First-principles data

1. an SnS-type monolayer of SnS, at +2% biaxial strain, uniform polarization reversal at fixed lattice, at the transition state: r²SCAN+rVV10 (remark: not checked against measurements) shortest Sn-S distance (Sn with 5 neighbors) 2.54 Å, longest Sn-S distance (Sn with 5 neighbors) 3.34 Å